Calculated properties

rutile SnO$_2$ [No. 136], O monovacancy (VO), charge +1, spin 1/2, about C2v symmetry, nucleus: Sn with 5 O at 2.01 to 2.06 Å, with the most spin, mean of 2 alike by hybrid DFT (HSE06) (remark: the isotropic part lacks core polarization) => Fermi contact term of the ¹¹⁹Sn hyperfine interaction -2672 MHz, anisotropic ¹¹⁹Sn hyperfine coupling constant b (A∥ = a + 2b) -70.6 MHz